YRe4Si2 (space group P42/mnm), r2SCAN structure by PBEsol + Boltzmann transport with a constant mean free path (remark: the same calculation in r2SCAN missed its lab check; so anisotropic that a polycrystal's value can lie far from the mean) → ordinary Hall effect (OHE) coefficient in a weak a-axis magnetic field at 295 K (negative for electrons) -0.005 ×10⁻¹⁰ m³/C, ordinary weak-field Hall coefficient at 295 K with the field along the c axis (negative for electron-like carriers) 0.725 ×10⁻¹⁰ m³/C, orientationally averaged weak-field ordinary Hall coefficient at 295 K 0.238 ×10⁻¹⁰ m³/C
gaseous SI⁺, triplet, cation of: sulfur monoiodide by B2GP-PLYP-D3(BJ)//ωB97X-D3(BJ) (remark: the singlet is spin-contaminated, so the true gap is probably about twice this) → singlet–triplet splitting ΔEST (singlet minus triplet, no ZPE) 0.28 eV
monoclinic InGaZnO4 (space group P2/m), pair made of a nitrogen substitutional on oxygen and a zinc vacancy, Ga and Zn ordered in rows, charge -2, spin 1/2, on the O site with 2 Ga and 2 Zn at a mean 2.03 Å, about Cs symmetry, nucleus: N with 2 Ga at 1.90 Å and 1 Zn at 1.95 Å, part of the defect and with the most spin by r²SCAN on HSE06 geometries (remark: in a test radical the isotropic part was over 25% off the all-electron value) → isotropic part of the nitrogen-14 hyperfine tensor 65.0 MHz, nitrogen-14 anisotropic hyperfine parameter (A∥ − a)/2 41.5 MHz
isolated neutral Ca–Pd atom pair, lowest electronic state found, positive when Pd carries the partial positive charge by scalar-relativistic r²SCAN → dipole moment at a separation of 1.2 Å -4.78 D, dipole moment at a separation of 1.3 Å -4.96 D, dipole moment at a separation of 1.4 Å -4.83 D, dipole moment at a separation of 1.5 Å -4.60 D, dipole moment at a separation of 1.6 Å -4.38 D, dipole moment at a separation of 1.8 Å -4.15 D
O_i in a-In-Ga-Zn-O (In:Ga:Zn = 2:3:1), at a site where it rests at charge 0 as a peroxide ion, with O bonded to Ga at 1.94 Å, In at 2.25 Å, Ga at 2.29 Å, and O bonded to In at 2.21 Å, In at 2.35 Å, Fermi level at the conduction band minimum, against ½O2 by DFT-r2SCAN (remark: a learned potential made the glass; not checked against measurements, and a related check on crystals missed; a single hole may be bound too weakly; one site in one model; a lower form of another sort isn't counted) → E_form, charge state -1 0.39 eV
diamond cubic Si (space group Fd-3m), platinum interstitial defect, charge +1, spin 1/2, about C2h symmetry, nucleus: Si with 4 Si at 2.34 to 2.36 Å, 2.34 Å from the atom with the most spin, mean of 2 alike by DD-PBE0 on HSE06 geometries (remark: probably depends on the cell's size) → Voronoi spin population of the atom 0.006 electrons
gas-phase EI fragmentation InCl2(AsH3) + e⁻ → [InCl(AsH3)]⁺ + Cl + 2e⁻ by CCSD(T)//ωB97X-D3(BJ) (remark: not checked against measurements) → thermodynamic threshold energy at 0 K 10.40 eV
amorphous indium-zinc oxide (1:2 In:Zn), O atom (bonded to 2 In and 2 Zn; 1.49 Å from the defect) at interstitial H (charge +1; as a hydroxyl; nearest metals Zn at 2.4 Å, Zn at 2.6 Å, Zn at 2.6 Å, Zn at 2.6 Å and Zn at 2.7 Å) by DFT-r2SCAN (remark: such values missed their lab check; a learned potential made the glass; the structure isn't a minimum in HSE06) → ¹⁷O quadrupole coupling C_Q (eQV_zz/h) 4.29 MHz, quadrupolar asymmetry parameter ηQ 0.64
second intermediate in the aqueous cleavage of the Si-C bond of SiF3-CH3 (a cluster model of a low-k organosilicate) by F⁻, 4 further explicit waters, etchant at 1 mol/L, associative path; at this point: adduct by B3LYP-D4/C-PCM → r(Si–C_leaving) 1.893 Å, new Si–O bond length 2.037 Å, angle between the newly formed bond and the leaving-group bond 178 °
single substitutional W impurity in the surface plane of Ru(10-10) by rev-vdW-DF2 → height h of W above the top atoms of the bare surface 0.02 Å, W off-centering distance 0.02 Å, minimum W–Ru interatomic distance 2.61 Å, Bader effective charge of W 0.63 e, maximum host-atom displacement 0.05 Å
amorphous Ga2O3, Ga atom (neighbours O at 1.82, 1.84, 1.89 and 2.02 Å; nearest metal Ga at 2.77 Å; 2.45 Å from the defect) at an O vacancy (charge +2; the missing O was bonded to 3 Ga; nearest metals Ga at 2.4 Å, Ga at 2.4 Å, Ga at 3.0 Å, Ga at 3.2 Å and Ga at 3.5 Å) by DFT-r2SCAN (remark: such values missed their lab check; a learned potential made the glass; includes a lasting rearrangement of the glass) → ⁷¹Ga C_Q 48.7 MHz, quadrupolar asymmetry parameter ηQ 0.49
clean cubic TaN(100) in a distorted geometry, surface Ta atom (bonded to 5 N, and to O of the adsorbate; 0.7 Å below the adsorbate-free surface's top heavy atom; one of 2 alike) beside intact adsorbed acetylacetone (enol), areal coverage of 0.65 per square nanometer by r²SCAN on r²SCAN+rVV10 geometries (remark: the thin slab distorts; the surface is metastable, as it has a lower form; at best metastable, as a reacted form is lower) → Q_Bader of Ta (ground state) 2.01 e, final-state partial charge on Ta from Bader analysis, including the charge of the core hole 1.50 e, initial-state Ta 4f7/2 CLS range over like atoms (max − min) 0.07 eV
a free-standing (210) film of 16 cation layers cut from rock salt (Fm-3m) MgO, 2×1 cell, with 2 HF taken up on each face per 39 Å² cell by r²SCAN+rVV10 (remark: not checked against measurements) → Δd_7,8/d_bulk (cation layers counted from the surface, average of both surfaces) -0.5 %, Δd_8,9/d_bulk (cation layers counted from the surface, average of both surfaces) 0.5 %
shorted metal-ferroelectric-metal structure of Pca2_1 Hf0.5Zr0.5O2(001) with Ti-terminated TiN(111) as top and bottom electrodes, 8-cation-layer single-domain film, chemically ordered alloy, rock-salt TiN electrodes strained to match it, abrupt interfaces, polarization relative to cubic fluorite, F-enriched top interface (1/2 atom added per outermost cation), polarized toward the bottom electrode by spin-polarized r²SCAN+rVV10 on geometries relaxed without spin (remark: the same calculation in HSE06 missed its lab check) → n-type SBH (polarization away from the interface) 0.56 eV, electron injection barrier at the electrode to which the polarization points 0.53 eV, EF − EV at the interface that the polarisation points away from 4.03 eV, hole Schottky barrier height with polarization pointing toward the interface 4.06 eV
neutral complex [Zr(C2H4NO2)(OH)3(H2O)] in water, distorted octahedral, singlet, ligand bound by 1 amine N and 1 carboxyl O; ligand, in any protonation state: glycinate by ωB97M-V/SMD//B3LYP-D4 with no outer waters → Zr IAO atomic charge 1.71 e, intrinsic atomic orbital charge on the glycinate ligand -0.48 e, average IAO charge per hydroxide ligand -0.46 e, q_IAO(H2O ligand) 0.16 e, charge of the most positive hydrogen atom in the intrinsic atomic orbital basis 0.436 e
the gas-phase reaction Si(nPr)(OMe)3 + H2O → Si(nPr)(OH)(OMe)2 + MeOH by ωB97M(2)//PBE0-D3(BJ) (remark: not checked against measurements; the barrier from the reactants' complex may be much higher) → enthalpy of activation at 298 K (one step, relative to separated reactants) 96.5 kJ mol⁻¹